Computed values

- L10 MnGa(101) slab: r2SCAN γ_surf 1.14 J/m2